DFT results

We ran r²SCAN+U on CoFeO3 [R3c] and found that its theoretical density is 5.78 g/cm3 and its energy relative to the most stable decomposition products is 62 meV atom⁻¹.